Computed values

Electrons in ScF3 in P6/mmm was studied in HSE06 with spin–orbit coupling, where its thermoelectric power (TEP) at 600 K with doping of 1e+18 per cubic centimetre equals -770 μV/K, its thermoelectric power (TEP) at 600 K with doping of 1e+19 per cubic centimetre equals -572 μV/K, its thermoelectric power (TEP) at 600 K with doping of 1e+20 per cubic centimetre equals -374 μV/K and its thermoelectric power (TEP) at 600 K with doping of 1e+21 per cubic centimetre equals -180 μV/K.
Holes in potassium permanganate (KMnO₄) in Pnma was studied in r2SCAN with spin–orbit coupling (remark: The holes are so heavy that they may hop rather than move in bands, which the calculation assumes), where its thermoelectric power (TEP) at 600 K with doping of 1e+18 per cubic centimetre equals 819 μV/K, its thermoelectric power (TEP) at 600 K with doping of 1e+19 per cubic centimetre equals 620 μV/K, its thermoelectric power (TEP) at 600 K with doping of 1e+20 per cubic centimetre equals 422 μV/K and its thermoelectric power (TEP) at 600 K with doping of 1e+21 per cubic centimetre equals 227 μV/K.